| Crystal | Space group | System | Functional | Remark | Result | observed |
|---|---|---|---|---|---|---|
| pyrite-type iron ditelluride(0 0 1) surface | Pa-3 | 15.4-Å-thick slab | GGA-PBEsol | - | surface energy per unit area 0.98 J/m² | - |
| TiHf2N2O3 | Amm2 | neutral O vacancy (V_O) (site 1 of 4), cell size N_atoms = 48 | HSE | doubtful | computed largest energy gap near the Fermi level 1.652 eV | - |
| AgScTe2 | P-3m1 | - | GW (G0W0@r2SCAN) | - | computed bandgap 1.05 eV | - |
| MoWTa2P4 | P-6m2 | Zr at the Ta position (Zr_Ta), 1 in every 8 substituted | r²SCAN | - | density of states within about 0.4 eV of the Fermi energy 0.392 states/eV per atom | - |
| Mg6Pd5Sn | C2/m | neutral N interstitial, 24-atom cell, from the pure elements | rev-vdW-DF2 | doubtful: it includes the strain energy of another functional's geometry | defect formation energy 0.62 eV | - |
| PtFeTi2Sb2(1 1 0) surface | I-42d | 8.5-Å-thick slab | MACE-MPA-0 (machine-learned potential) | - | surface energy per unit area 1.41 J/m² | - |
| In3Au2PtY3(10-10) surface | P-62m | 19.9-Å-thick slab | HSE | - | computed bandgap 0.00 eV | - |
| Mg2Pd3Sn3 | P63/mcm | (10-11) surface, 10.9 Å film | BLYP | doubtful: it includes the strain energy of another functional's geometry | surface energy per unit area 0.35 J/m² | - |
| InFe2Hf3(1 0 1) surface | P4/mmm | 11.7-Å-thick slab | optB86b-vdW | doubtful: it includes the strain energy of another functional's geometry | surface energy per unit area 2.23 J/m² | - |
| LiMgFeO3 | C2 | Mn substituting for Fe, 1 in 8 | r²SCAN | - | net μ_spin per cell 1 Bohr magnetons; maximum local spin moment 3.992 Bohr magnetons | - |
| ScAg8 | I4/mmm | neutral Sc-on-Ag antisite (next to 11 Ag and 1 Sc), 27-atom cell, Ag-rich | GGA-PBEsol | - | defect formation energy 0.11 eV | - |
| Cd3ZnPt2Pd6 | I4mm | - | r2SCAN+SOC | - | formation energy per atom -0.31 eV/atom | - |
| Sc2Y2O | P4/mmm | neutral Sc on the Y site (Sc_Y), 30-atom cell, chemical potentials of the pure elements | GGA-PBEsol | - | defect formation energy 0.23 eV | - |
| Ag2Ba8AsP | C2/m | - | HSE | - | density of states within about 0.4 eV of the Fermi energy 0.757 states/eV per atom | - |
| Ti6Ge2Si | P31m | neutral Si vacancy (V_Si), cell size N_atoms = 54 | r²SCAN | - | average outward breathing displacement of the defect's nearest neighbours -0.136 angstrom; displacement d_max of the most displaced host atom 0.335 angstrom | - |
| V3Al | P4/mmm | (110) surface, 4.3 Å film | PBEsol+DMFT | - | computed bandgap 0.00 eV | bulk V3Al (A15, Pm-3n): band gap 0 eV (a metal, no gap) |
| AgAuPdSc | I-4m2 | neutral Au on the Sc site (Au_Sc), 32-atom cell, chemical potentials of the pure elements | PET-OMat-S (machine-learned potential) | - | defect formation energy 1.79 eV | - |
| Ru6NbTi5 | Immm | neutral Ti on the Ru site (Ti_Ru) (next to 1 Nb and 7 Ti), 24-atom cell, chemical potentials of the pure elements | r2SCAN+D3(BJ) | - | defect formation energy 1.49 eV | - |
| Al3Ru2Mg | P4/mmm | - | r²SCAN | - | lattice parameter a 3.074 angstrom; lattice constant c 9.343 angstrom; calculated density 5.780 g cm⁻³; average nearest-neighbor distance ⟨dNN⟩ 2.594 angstrom; minimum nearest-neighbour distance 2.504 angstrom | - |
| SnNi3 | P63/mmc | Bi at the Sn position (Bi_Sn), 1 in every 6 substituted | HSE | doubtful: the average over energy may be far from the value at the Fermi level itself, and can even change the other way | density of states within about 0.4 eV of the Fermi energy 0.414 states/eV per atom | - |
| AuAsTe | - | (010) film, about 8 Å thick (on the ordered crystal's own axes), with Bi for the outermost As | HSE03 | - | computed bandgap 0.00 eV | - |
| SnAg(1 0 1) surface | I4/m | 8.9-Å-thick slab | GGA-PBEsol | - | E_vac − EF 4.29 eV | - |
| TaNiP | Pnma | (100) surface, 12.1 Å film | r²SCAN | - | average nearest-neighbor distance ⟨dNN⟩ 2.349 angstrom; vertical distance between the film's topmost and bottommost nuclei 11.67 angstrom; minimum nearest-neighbour distance 2.171 angstrom | - |
| La2Zn4Al3Si | C222 | Au substituting for Zn (site 2 of 3), 1 in 12 | vdW-DF2 | - | density of states within about 0.4 eV of the Fermi energy 0.317 states/eV per atom | - |